DFT results

1. gas-phase reaction B(OMe)3 + NH3 → B(NH2)(OMe)2 + MeOH: PBE0-D3(BJ) magnitude of the imaginary frequency at the transition state 1258 cm-1, N-H distance of the breaking bond at the TS 1.341 angstrom, B-O distance of the breaking bond at the TS 1.616 angstrom, TS O-H bond distance (bond being made) 1.177 angstrom, TS B-N bond distance (bond being made) 1.572 angstrom
2. the gas-phase reaction SiH3(NsBu2) → SiH(NsBu2) + H2: PBE0-D3(BJ) magnitude of the imaginary frequency at the transition state 1177 cm-1, shortest Si-H distance in the transition state (breaking bond) 1.531 Å, longest Si-H distance in the transition state (breaking bond) 1.682 Å, H-H distance of the forming bond at the TS 1.128 angstrom
3. gas-phase reaction InH2Et → InH + C2H6: PBE0-D3(BJ) magnitude of the imaginary frequency at the transition state 1141 cm-1, In-H distance of the breaking bond at the TS 1.675 angstrom, In-C distance of the breaking bond at the TS 2.514 angstrom, TS C-H bond distance (bond being made) 1.922 angstrom
4. gas-phase reaction P(NEt2)3 → PH(NEt2)2 + EtN=CHMe: PBE0-D3(BJ) magnitude of the imaginary frequency at the transition state 825 cm-1, C-H distance of the breaking bond at the TS 2.024 angstrom, P-N distance of the breaking bond at the TS 1.625 angstrom, TS P-H bond distance (bond being made) 1.445 angstrom
5. gas-phase reaction Si(OEt)4 + HF → SiF(OEt)3 + EtOH: PBE0-D3(BJ) magnitude of the imaginary frequency at the transition state 465 cm-1, F-H distance of the breaking bond at the TS 1.273 angstrom, Si-O distance of the breaking bond at the TS 1.766 angstrom, TS O-H bond distance (bond being made) 1.087 angstrom, TS Si-F bond distance (bond being made) 2.081 angstrom
6. gas-phase reaction TiEt(NMe2)3 → TiH(NMe2)3 + C2H4: PBE0-D3(BJ) magnitude of the imaginary frequency at the transition state 177 cm-1, C-H distance of the breaking bond at the TS 1.898 angstrom, Ti-C distance of the breaking bond at the TS 2.558 angstrom, TS Ti-H bond distance (bond being made) 1.741 angstrom
7. gas-phase reaction SnMe(NMe2)3 + H2O → SnMe(NMe2)2(OH) + HNMe2: PBE0-D3(BJ) magnitude of the imaginary frequency at the transition state 968 cm-1, O-H distance of the breaking bond at the TS 1.222 angstrom, Sn-N distance of the breaking bond at the TS 2.169 angstrom, TS N-H bond distance (bond being made) 1.264 angstrom, TS Sn-O bond distance (bond being made) 2.395 angstrom
8. gas-phase reaction CH3NHCH2CH2N(CH3)CH3 → CH3NHCHCH2 + HN(CH3)2: PBE0-D3(BJ) absolute value of the TS imaginary frequency 1005 cm-1, length of the breaking C-H bond in the transition state 1.724 angstrom, length of the breaking C-N bond in the transition state 1.536 angstrom, N···H distance in the TS geometry (bond making) 1.148 angstrom